DFT results

Al4Ga7As11 (P3m1)
functional: HSE06, with r²SCAN's spin-orbit correction
computed band gap in the cell: 1.50 eV

HgZnS2 (I-42d), light: 638, lifetime: 1, gap: HSE06, bands: semilocal, shift: 0.12
functional: HSE06, with r²SCAN's spin-orbit correction and a shift set by hand
remark: with an input set by hand
computed band gap in the cell: 1.77 eV